Calculated properties

compound & symmetry & system & method & remark & result \\
\hline
rutile-structured SnO$_2$(110) after surface fluorination to 9.3 F/nm² & - & top Sn atom (originally bonded to 5 O and 1 F) carrying 4 C2H5 (the surface has 4 F fewer), 1.29 nm² cell & r²SCAN+rVV10 & a state may be metastable; sensitive to the slab's thickness & q$_{Bader}$(Sn) 1.54 e; total Bader charge on the ligands -1.34 e; outward shift of the Sn atom 3.90 Å; remaining surface coordination of the Sn atom, ligands excluded 0 \\
amorphous InGaO_x (In/Ga = 1/5) & - & O atom (bonded to 3 Ga; 2.77 Å from the defect) at an O vacancy (charge 0; the missing O was bonded to 3 Ga; nearest metals Ga at 1.4 Å, Ga at 1.7 Å, Ga at 2.1 Å, Ga at 3.1 Å and Ga at 3.6 Å) & r²SCAN & not checked against measurements; a learned potential made the glass; with the core hole its sign may differ & initial-state O 1s core-level binding energy shift relative to the O average in the defect-free film 0.25 eV; O 1s binding energy shift in the initial-state approximation, relative to the same atom without the defect 0.03 eV \\
SrVO$_3$(001)/Pca2_1-Hf$_{0.5}$Zr$_{0.5}$O$_2$(001)/SrVO$_3$(001) heterostructure in short circuit with VO$_2$ electrode termination at both interfaces & - & 8 cation planes thick, ordered alloy, cubic perovskite SrVO3 strained to fit the film, abrupt single-domain model, polarization counted from cubic fluorite & LDA on r²SCAN+rVV10 geometries & not checked against measurements; the electrode is strained by up to 6.8%; an electrode reconstructed; sensitive to spin & E$_⊥$ in the film (normal to the film plane, negative if opposing P) 2.0 MV/cm \\
the aqueous cleavage of the Hf-O bond of Hf(OH)3-OHf(OH)3 (a cluster model of HfO2) by HF2⁻ & - & 3 further explicit waters, etchant at 1 mol/L, a path on which the metal first binds the new group & ωB97M-V/C-PCM//B3LYP-D4 & this method missed its lab check; includes the metal's uptake of water; the metal may hold too few waters; forms with a further bridge, which can be much lower, were left out & reactant-complex free energy at 25 °C, referenced to the free reactants -135.5 kJ/mol; first transition-state free energy with respect to infinitely separated reactants (hafnium–fluorine bond formation and hydrogen transfer, 25 °C) -119.9 kJ/mol; ΔG for forming the first intermediate, with the bond unbroken and a new non-water ligand on the metal, from the separate reactants at 25 °C -201.7 kJ/mol; ΔG of TS2 vs. separated reactants (Hf–F formation, 25 °C) -168.4 kJ/mol; ΔG(separated reactants → Int2) at 25 °C, with the bond still intact and a new ligand other than water on the metal -238.5 kJ/mol; Gibbs energy ΔG of the Hf–O bond-breaking transition state TS3 at 25 °C referenced to infinitely separated reactants -170.2 kJ/mol \\
Si(100)-(2×1), with one H on each dimer atom & - & etch step (*Si)2(*SiH)Si• + CHF3(g) → (*Si)2(*SiH)SiF + CHF2(g) (the dangling bond taking F from CHF3), 1.18 nm² cell & rev-vdW-DF2//r²SCAN+rVV10 & r2SCAN+rVV10 missed its lab check on barriers; semilocal DFT tends to lower or remove radicals' barriers & E(TS) − E(adsorbed reactants) 0.98 eV; barrier height relative to the separated reactants 0.80 eV; activation energy of the reverse reaction starting from the adsorbed products 1.25 eV; overall energy barrier (largest increase from any state to a subsequent one, including desorption) 0.98 eV \\
pristine am-HfO$_2$ surface & - & surface Hf atom (bonded to 5 O, and to O of the adsorbate; 1.9 Å below the adsorbate-free surface's top heavy atom) beside reacted H2O (split into OH (on Hf) and H (on O)), coverage 0.84 per nm² & HSE06 ΔSCF on r²SCAN+rVV10 geometries & its lab check passed, but had no case like this; one small patch, and a learned potential made the glass; its calibration, in a metal, may not carry over; other products may be lower; less sure for a transition metal in a compound & Hf 4f7/2 core-level binding energy (CLBE, from the surface's pre-adsorption vacuum level, aligned to one measured peak) 21.66 eV \\
amorphous In-Zn oxide (In:Zn = 1:1) & - & O atom (neighbours In at 2.12 Å (which has 5 O), In at 2.14 Å (6 O), In at 2.16 Å (5 O)), defect-free, quenched sample 7, 1 eV broadening, energy scale calibrated to ZnO's measured peak & r²SCAN with a full core hole & such values missed their lab check; a learned potential made the glass & O K-edge absorption threshold (taken at a cross-section of 0.25 Mb) 531.00 eV; center of gravity of the O K-edge absorption from 528 to 548 eV 538.02 eV; position of the 1st of 3 absorption peaks at the O K edge 532.8 eV; O K-edge XAS peak position (peak 2 of 3) 536.6 eV; oxygen K-edge NEXAFS peak position (3rd peak out of 3) 539.7 eV \\
amorphous GaZnO_x (Ga/Zn = 1/2) & - & O atom (bonded to 4 Zn; 3.68 Å from the defect) at an O vacancy holding one H (charge -1; as H on metal; the missing O was bonded to 1 Ga and 3 Zn; nearest metals Zn at 1.8 Å, Zn at 1.9 Å, Ga at 2.3 Å, Zn at 2.4 Å and Zn at 3.3 Å) & HSE06 on r²SCAN geometries & such values missed their lab check; a learned potential made the glass; metals trap two of the electrons, and in HSE06 such forms are almost never as stable as charge +1; includes a lasting rearrangement of the glass & nuclear quadrupole coupling constant C_Q of ¹⁷O 2.68 MHz \\
4H-CSi & P6$_3$mc & O$_{\mathrm{i}}$-H$_{\mathrm{i}}$ associate, net spin 1 μB at charge 0 and 0 μB at charge -1, in a metastable form at charge 0 & r²SCAN & one charge is never the lowest (negative U); such energies were too low in their lab check & E$_{em}$ for electron capture at q = 0 (vertical, if radiative) 1.68 eV; vertical photoionisation energy for hole release from charge state 0 0.93 eV \\
rock salt ZnO with Na on 25% of the cation sites and Al on 25% of the cation sites & - & stress-free, one quasi-random Zn24Na12Al12O48 cell & r²SCAN+rVV10 & this method missed its lab check & total energy difference with respect to the wurtzite phase -55.0 meV per formula unit \\
amorphous In-Ga-Zn oxide (In:Ga:Zn = 4:1:1) & - & O atom (bonded to 2 In and 1 Ga at 1.84 to 2.17 Å) (the lower in coupling of 2 such), defect-free, quenched sample 6 & LAK on r²SCAN geometries & such values missed their lab check; a learned potential made the glass & nuclear quadrupole coupling constant C_Q of ¹⁷O 4.52 MHz \\
chlorinated α-Al$_2$O$_3$(0001) with 5.1 terminal Cl and 5.1 bridging OH per nm² & - & reaction O-H* + WF6 → O-WF5* + HF (first ligand exchange), 1.37 nm² cell & transition-state theory on rev-vdW-DF2//r²SCAN+rVV10 & r2SCAN+rVV10 missed its lab check on barriers; a higher saddle may lie on the way; a lower path may exist; other bonds change too & log10(r/s⁻¹) per free site from the gas at 1 Torr and 100 °C -33.3; log10(r/s⁻¹) per free site from the gas at 1 Torr and 200 °C -26.1; log10(r/s⁻¹) per free site from the gas at 1 Torr and 300 °C -21.4; log10(r/s⁻¹) per free site from the gas at 1 Torr and 400 °C -18.1 \\
a free-standing (010) film of 6 cation layers cut from polar orthorhombic (Pca21) ZrO2 & - & polar axis c, with 1 × (O added as a peroxide) on each face per 27 Å² cell & HSE06 on r²SCAN+rVV10 geometries & not checked against measurements; the bare film is only metastable & reaction energy per O added to the bare film as a peroxide from O$_2$ (negative if favourable) 0.256 eV; ΔIP vs. bare film (bulk VBM reference, mean of both surfaces) 0.04 eV \\
Ta2Si & I4/mcm & free-standing 0.78 nm thick (101) film, 12 atomic layers, both faces Ta-terminated and cut 0.34 Å above the next Si layer & RPBE on rescaled r²SCAN geometries & not checked against measurements & per-atom excess energy E$_{exc}$ vs. bulk (0 K) 0.626 eV atom⁻¹; (E − E$_{bulk}$)/A at 0 K (A the nominal surface area) 2.40 J m-2 \\
Ti2CN & I41/amd & Hf migration by the vacancy mechanism, an ordered alloy, on Ti's site, paired with a vacancy of Ti & PBEsol on r²SCAN geometries & not checked against measurements; activation energies built on it missed their lab check & migration energy along [100] 4.79 eV; upper bound on the migration barrier for three-dimensional diffusion 5.34 eV; energy of the highest solute–vacancy exchange transition state above the lowest-energy solute–vacancy pair 4.50 eV \\
N$_2$ adsorption on fluorinated rutile-phase TiO$_2$(110) (5.2 F_t and 5.2 F_br per nm²) & - & coverage 0.87 per nm², intact & rev-vdW-DF2//r²SCAN+rVV10 & not checked against measurements; depends on the slab's thickness; the surface is metastable, as it has a lower form & E$_{ads}$ (negative for stable adsorption) -0.09 eV \\
interstitial-type O defect near the boundary of non-crystalline La$_2$O$_3$ on non-crystalline SiO$_2$ & - & 3.2 Å into the amorphous La2O3 from interface 1, bonded to 4 La + 1 O at charge +2, bonded to 4 La at charge -2, Fermi level at the VBM of amorphous La2O3, against O2 molecules & HISS & one site in one model; includes a wider rearrangement of the stack; the defect moves or rebonds away from this site; not converged with the cell's size; not checked against measurements & E$_{form}$(q = +2) -4.10 eV; E$_{form}$(q = +1) -1.46 eV; E$_{form}$(q = 0) 0.02 eV \\
CMo$_2$ & Pbcn & ζ-Fe2N-type structure, axes a < c < b, in tension along [001], other stresses relaxed & r²SCAN & - & Mo-C bond length (most elongated bond of this type) under a tensile strain of 12.5% 2.251 Å \\
bare (111)-oriented rhodium surface & - & ordered monolayer of the thiol C2H6S (R-SH → RS* + ½ H2, R = ethyl), 4.02 molecules per nm², 1 per cell & rev-vdW-DF2 & - & average number of bonds formed with the substrate 3 per molecule; average distance from the adsorbate's S to the surface Rh atoms it is bonded to 2.50 Å \\
reaction Ru(acac)2(CO)2* + O* → Ru(CH3C(O)CHC(CH2)O)(acac)(CO)2* + OH* on Ru(0001) precovered with 5.0 O per nm² & - & 1.59 nm² cell, acac: acetylacetonate & rev-vdW-DF2 & this method missed its lab check on clean surfaces' barriers & activation energy E$_a$ (reference: reactants adsorbed separately) 1.00 eV \\
interstitial O in the Al$_2$O$_3$/Ge(001) interface region & - & 1.5 Å into the Ge from interface 2, the lower (001) face of Ge against Al2O3, bonded to 2 Ge at charge 0, bonded to 1 Al + 2 Ge at charge -2, Fermi level at the VBM of Ge, against O2 molecules & HSE06 & one site in one model; not checked against measurements & E$_{form}$(q = -2) -0.49 eV \\
inward migration of fluorine at the Co/Si-terminated (100) surface of CoSi & - & the most weakly bound atom of an adsorbed layer of 5.1 F atoms/nm² (4 per cell), with the others left on the surface, from its most stable site on the surface to that up to 2.15 Å deep & r²SCAN+rVV10 on rescaled rev-vdW-DF2 geometries & not checked against measurements; the slab may have a lower magnetic state; the saddle leads to a state with another adatom moved & overall barrier height excluding zero-point energy 4.96 eV \\
AsGa & - & Si$_{\mathrm{As}}$-Ga$_{\mathrm{As}}$ associate, charge +1, spin 1, about Cs symmetry, nucleus: As with 4 Ga at 2.45 to 2.48 Å, 3.88 Å from the atom with the most spin, mean of 2 alike & DD-PBE0 on HSE06 geometries & the ground state is unsure; the isotropic part lacks core polarization & A$_{iso}$(⁷⁵As) 11.2 MHz; b(⁷⁵As) (anisotropic hf term, A∥ = a + 2b) 7.21 MHz \\
CH$_2$CHCH$_2$/Ir(100) & - & 1.19 nm² cell & r²SCAN+rVV10//rev-vdW-DF2 & a forced packing, past saturation & E$_f$ per adsorbate at 6.7 nm⁻² (average, referenced to CH$_4$(g) and H$_2$(g)) 2.82 eV \\